[DFT-LDA] 1L-SnTe in the SnS-type phase, at +1% biaxial strain, in a form that is relaxed from a start with the two planes slid opposite ways, and the metals close together between the chalcogens, on the polar form's lattice (remark: not checked against measurements; the gap closes, so it's sensitive to the k-mesh): ΔE vs. the polar structure = 265.29 meV per 4-atom cell
[HISS] Ge (germanium), pair made of substitutional silicon and a single vacancy, μ_tot(q = 0) = 0 μB, μ_tot(q = -1) = 1 μB, q = -1 in a metastable atomic configuration (remark: the spin is unsure; a lower electronic state was found; the pair isn't bound at some charges; such values missed their lab check): vertical photoluminescence energy for electron capture at charge 0 = 0.62 eV, Franck-Condon photoionization energy for electron release from charge -1 = 0.93 eV, Eem^vert (h⁺ capture, initial q = -1) = 0.14 eV, vertical photoionization energy for hole emission from charge state 0 = 0.44 eV
[LAK ΔSCF on r2SCAN geometries] m-HfO2(010) between two Mo(110) contacts (5.6 extra O/nm²), O atom (bonded to 3 Hf at 2.09 to 2.16 Å and 1 Ti at 2.32 Å; bonded to the added Ti; 4.3 Å into the monoclinic HfO2(010) from the electrode's outer plane) at Ti on Hf's site (3.2 Å into the monoclinic HfO2(010) from the electrode's outer plane) in a stack (remark: atoms' shifts narrowly missed their lab check; one small model of the interface): O 1s binding energy shift with respect to the same atom without the defect = -0.30 eV
[DFT (r2SCAN)] VC (vanadium monocarbide) (#225), under [111] uniaxial tensile stress (remark: run without spin, though a magnetic state lies lower at the highest stress; past the first instability in r2SCAN): lowest phonon frequency at 10% tensile strain (small-supercell wavevectors, translational modes excluded, negative if imaginary) = -1.13 THz, lowest phonon frequency at 17.5% tensile strain (small-supercell wavevectors, translational modes excluded, negative if imaginary) = -4.88 THz, lowest phonon frequency at 27.5% tensile strain (small-supercell wavevectors, translational modes excluded, negative if imaginary) = -5.98 THz
[RPBE//rev-vdW-DF2] the reaction H2O* → OH* + H* on Al-terminated NiAl(100) (remark: not checked against measurements): energy of reaction with all species adsorbed separately = -1.42 eV
[CCSD(T) with measured sublimation enthalpies] reaction Cu(P(CH3)3)Cp(g) + 5/18 Al(C2H5)3(g) → Cu(s) + 5/18 Al(C2H5)2Cp(g) + 5/6 CpH(g) + P(CH3)3(g): reaction enthalpy ΔH at T = 298 K = 0.39 eV
[hybrid DFT (HSE06)] 3C-carborundum (#216), platinum substituting for silicon, total magnetization (μB): 0 for q = +2, 1 for q = +1 (remark: the same atoms are lower as another defect; the carrier changes its orbital on the way; from an extrapolated curve; such barriers missed their lab check, and real ones can be far lower): classical thermal barrier for electron capture from the 1D configuration-coordinate model, starting charge state +2 = 1.18 eV
[RPBE//rev-vdW-DF2] atomic H adsorbed on Ir(111) precovered with 2.9 PF3 per nm², 1.03 nm² cell (remark: the same calculation in rev-vdW-DF2 missed its lab check on clean surfaces): formation energy E_f with respect to gaseous H2 = -0.35 eV, shift in adsorption energy vs. the clean surface (positive if weaker) = 0.03 eV